With r2SCAN+U shifted to the HSE06 gap, we obtain for KFeBP2O8(OH) (P21/c) a refractive index at long wavelengths of 1.63, an electronic permittivity of 2.67, a refractive index at 589 nm of 1.66, a birefringence at long wavelengths of 0.034, a birefringence at 589 nm of 0.041 and a Abbe number of 33.
With r2SCAN+rVV10 shifted to the HSE06 gap, we obtain for Rb4Sm3BiS8 (R-3m) a refractive index at long wavelengths of 2.27, an electronic permittivity of 5.16, a refractive index at 589 nm of 2.40, a birefringence at long wavelengths of 0.137, a birefringence at 589 nm of 0.178 and a Abbe number of 13.
Calculations on KTl2NdI6 (R3) with r2SCAN+rVV10 shifted to the HSE06 gap yield a refractive index at long wavelengths of 2.05, an electronic permittivity of 4.19, a refractive index at 589 nm of 2.15, a birefringence at long wavelengths of 0.039, a birefringence at 589 nm of 0.051 and a Abbe number of 14.
With r2SCAN+rVV10 shifted to the HSE06 gap, we obtain for CsCl3 (R-3m) a refractive index at long wavelengths of 1.95, an electronic permittivity of 3.79, a refractive index at 589 nm of 2.04, a birefringence at long wavelengths of 0.889, a birefringence at 589 nm of 1.061 and an onset of direct absorption at 1 per μm of 3.97 eV.
Calculations on Na6FeBr6Cl2 (Fm-3m) with r2SCAN+U+rVV10 shifted to the HSE06 gap yield a refractive index at long wavelengths of 1.71, an electronic permittivity of 2.92, a refractive index at 589 nm of 1.74, a Abbe number of 35, an onset of direct absorption at 1 per μm of 4.66 eV and a computed onset above band gap of 0.77 eV.
Calculations on BaMo(AsO4)2 (P-3) with r2SCAN+U shifted to the HSE06 gap yield a refractive index at long wavelengths of 1.92, an electronic permittivity of 3.69, a refractive index at 589 nm of 1.99, a birefringence at long wavelengths of 0.011, a birefringence at 589 nm of 0.021 and an onset of direct absorption at 1 per μm of 2.30 eV.
Calculations on CsNaTlAs (Imm2) with r2SCAN shifted to the HSE06 gap+SOC yield a refractive index at long wavelengths of 3.17, an electronic permittivity of 10.0, a refractive index at 589 nm of 2.89, a birefringence at long wavelengths of 1.179, a birefringence at 589 nm of 1.190 and an onset of direct absorption at 1 per μm of 0.59 eV.
With r2SCAN+rVV10 shifted to the HSE06 gap, we obtain for CsRuCl6 (R-3m) a refractive index at long wavelengths of 2.28, an electronic permittivity of 5.20, a refractive index at 589 nm of 3.80, a birefringence at long wavelengths of 0.034, a birefringence at 589 nm of 0.329 and an onset of direct absorption at 1 per μm of 1.84 eV.
Calculations on C20H26MnN4O12S2 (P-1) with r2SCAN+rVV10 shifted to the HSE06 gap yield a refractive index at long wavelengths of 1.72, an electronic permittivity of 2.97, a refractive index at 589 nm of 1.76, a birefringence at long wavelengths of 0.321, a birefringence at 589 nm of 0.361 and an onset of direct absorption at 1 per μm of 3.07 eV.
With r2SCAN+rVV10 shifted to the HSE06 gap, we obtain for Lu2Te5O13 (P-1) a refractive index at long wavelengths of 2.10, an electronic permittivity of 4.42, a refractive index at 589 nm of 2.16, a birefringence at long wavelengths of 0.056, a birefringence at 589 nm of 0.064 and a Abbe number of 25.
Calculations on RbLiSnAs2 (C2/m) with r2SCAN+rVV10 shifted to the HSE06 gap yield a refractive index at long wavelengths of 2.93, an electronic permittivity of 8.58, a refractive index at 589 nm of 3.03, a birefringence at long wavelengths of 0.534, a birefringence at 589 nm of 0.278 and an onset of direct absorption at 1 per μm of 0.69 eV.
With r2SCAN shifted to the HSE06 gap, we obtain for Ca3GeO4Cl2 (Pnma) a refractive index at long wavelengths of 1.74, an electronic permittivity of 3.02, a refractive index at 589 nm of 1.76, a birefringence at long wavelengths of 0.010, a birefringence at 589 nm of 0.011 and a Abbe number of 48.
With r2SCAN+rVV10 shifted to the HSE06 gap, we obtain for C12H16CdK2N12O16 (C2/m) a refractive index at long wavelengths of 1.67, an electronic permittivity of 2.81, a refractive index at 589 nm of 1.70, a birefringence at long wavelengths of 0.329, a birefringence at 589 nm of 0.352 and a Abbe number of 43.
Calculations on Cs2CdCrBr6 (I4/mmm) with r2SCAN+U+rVV10 shifted to the HSE06 gap yield a refractive index at long wavelengths of 1.98, an electronic permittivity of 3.92, a refractive index at 589 nm of 2.38, a birefringence at long wavelengths of 0.142, a birefringence at 589 nm of 0.829 and an onset of direct absorption at 1 per μm of 2.04 eV.
Calculations on CsNaLiBr3 (Cmcm) with r2SCAN+rVV10 shifted to the HSE06 gap yield a refractive index at long wavelengths of 1.69, an electronic permittivity of 2.85, a refractive index at 589 nm of 1.71, a birefringence at long wavelengths of 0.002, a birefringence at 589 nm of 0.003 and a Abbe number of 39.
Calculations on InIrCl6 (C2) with r2SCAN+rVV10 shifted to the HSE06 gap yield a refractive index at long wavelengths of 1.99, an electronic permittivity of 3.95, a refractive index at 589 nm of 2.04, a birefringence at long wavelengths of 0.089, a birefringence at 589 nm of 0.106 and a Abbe number of 24.
With r2SCAN+U+rVV10 shifted to the HSE06 gap, we obtain for TlNiInCl6 (P312) a refractive index at long wavelengths of 1.85, an electronic permittivity of 3.41, a refractive index at 589 nm of 1.89, a birefringence at long wavelengths of 0.012, a birefringence at 589 nm of 0.015 and a Abbe number of 27.
With r2SCAN shifted to the HSE06 gap, we obtain for AmOF (R-3m) a refractive index at long wavelengths of 1.90, an electronic permittivity of 3.62, a refractive index at 589 nm of 1.94, a birefringence at long wavelengths of 0.039, a birefringence at 589 nm of 0.054 and a Abbe number of 31.
With r2SCAN+U shifted to the HSE06 gap, we obtain for BaFe(AsO4)2 (C2/m) a refractive index at long wavelengths of 2.11, an electronic permittivity of 4.45, a refractive index at 589 nm of 2.54, a birefringence at long wavelengths of 0.218, a birefringence at 589 nm of 0.400 and an onset of direct absorption at 1 per μm of 1.73 eV.
Calculations on FrRb2At3 (P-3m1) with r2SCAN+rVV10 shifted to the HSE06 gap yield a refractive index at long wavelengths of 1.79, an electronic permittivity of 3.20, a refractive index at 589 nm of 1.84, a birefringence at long wavelengths of 0.005, a birefringence at 589 nm of 0.006 and a Abbe number of 20.
With r2SCAN shifted to the HSE06 gap, we obtain for Rb2Ge2O3 (I213) a refractive index at long wavelengths of 1.96, an electronic permittivity of 3.85, a refractive index at 589 nm of 2.08, an onset of direct absorption at 1 per μm of 2.58 eV, a computed onset above band gap of 0.03 eV and an onset of direct absorption at 10 per μm of 3.45 eV.
With r2SCAN+rVV10 shifted to the HSE06 gap, we obtain for C24H12Br2F8N6O2 (P-1) a refractive index at long wavelengths of 1.85, an electronic permittivity of 3.42, a refractive index at 589 nm of 1.94, a birefringence at long wavelengths of 0.686, a birefringence at 589 nm of 0.834 and a Abbe number of 11.
Calculations on SrGeF (R-3m) with r2SCAN shifted to the HSE06 gap yield a refractive index at long wavelengths of 2.95, an electronic permittivity of 8.67, a refractive index at 589 nm of 3.49, a birefringence at long wavelengths of 0.467, a birefringence at 589 nm of 0.827 and an onset of direct absorption at 1 per μm of 1.64 eV.
Calculations on RbBaRhH6 (F-43m) with r2SCAN shifted to the HSE06 gap yield a refractive index at long wavelengths of 1.88, an electronic permittivity of 3.53, a refractive index at 589 nm of 1.93, a Abbe number of 24, an onset of direct absorption at 1 per μm of 4.31 eV and a computed onset above band gap of 0.07 eV.